{"compound": "W (110), bare", "system": "reaction MoCl5 → MoCl4* + Cl* at a full inhibitor layer of 1-hexene (bound by BuCHCH2 → C6H11* + ½ H2; 3.4 per nm²), 1.48 nm² cell", "method": "optB88-vdW//r2SCAN+rVV10", "remark": "not checked against measurements; other bonds change too; the inhibitors move aside, over an unknown barrier", "reaction energy from the separated reactants to the adsorbed products [eV]": -3.44}
{"compound": "CH3CHCHC(CH3)O adsorbed on Al-terminated RuAl(100)", "method": "rev-vdW-DF2", "remark": "this method missed its lab check on binding energies", "harmonic ΔG_ads at 200 °C, 10 Pa [eV]": -1.25, "harmonic ΔG_ads at 300 °C, 10 Pa [eV]": -0.95, "harmonic ΔG_ads at 400 °C, 10 Pa [eV]": -0.65}
{"compound": "stack of Al2O3 on Al0.25Ga0.75N(0001)", "system": "interface 1, the Ga face, (0001), of Al0.25Ga0.75N against Al2O3", "method": "HISS", "remark": "one small model of the interface; the same calculation in HSE06 missed its lab check", "valence band discontinuity, E_v(Al0.25Ga0.75N) − E_v(amorphous Al2O3) [eV]": 0.44, "ΔE_C = E_C(a-Al2O3) − E_C(Al0.25Ga0.75N) [eV]": 1.47}
{"compound": "α-quartz silica", "system": "Si-site vacancy, net spin 0 μB at charge 0 and 1 μB at charge -1, in a metastable form at charge 0", "method": "HSE06", "remark": "may be a broken-symmetry spin state; one charge is never the lowest (negative U); other motions may carry the capture; one vibration describes it poorly; such barriers missed their lab check, and real ones can be far lower", "Marcus activation energy for electron capture by the defect in charge state 0 [eV]": 1.10}
{"compound": "the reaction MoH(Cp)* → Mo(Cp)* + H* on Si-terminated tetragonal MoSi2(112)", "method": "rev-vdW-DF2", "remark": "this method missed its lab check", "activation energy from the adsorbed reactant [eV]": 0.07}
{"compound": "transition state of the gas-phase ligand exchange Ir(acac)(CO)2 + SiH2I2 → IrI(CO)2 + SiH2IOC(CH3)(CHC(CH3)(O))", "system": "singlet path, step 1 of 2; acac: acetylacetonate", "method": "ωB97X-D3(BJ)", "Ir–O separation for the bond that undergoes scission in the reaction [angstrom]": 2.09, "Mayer bond order for the iridium–oxygen bond that undergoes cleavage in the reaction": 0.46, "Si–I separation for the bond that undergoes scission in the reaction [angstrom]": 2.49, "Mayer bond order for the silicon–iodine bond that undergoes cleavage in the reaction": 0.94, "Ir–I distance (bond formed in the reaction) [angstrom]": 2.76, "Ir-I MBO (bond formed on reaction)": 0.39}
{"compound": "180° ferroelectric domain wall lying in the (10-10) plane of wurtzite ZnO", "system": "the zigzag inversion boundary IDB*, at -1% biaxial strain across the polar axis", "method": "LDA on r2SCAN+rVV10 geometries", "remark": "not checked against measurements", "domain-wall energy [mJ/m²]": 202, "ΔE‡ for a one-step displacement of the whole domain wall, per wall area [mJ/m²]": 297.0}
{"compound": "the reaction CH2CCHC(CH2)O* → CH2C(O)CHCCH* + H* on Mo(110)", "method": "rev-vdW-DF2", "C-H bond length in the transition state (breaking bond) [angstrom]": 1.52, "imaginary frequency of the transition state (magnitude, rigid slab) [cm⁻¹]": 1064, "q_ads(TS), net Bader charge [e]": -2.06, "zero-point energy correction to the forward activation energy [eV]": -0.14}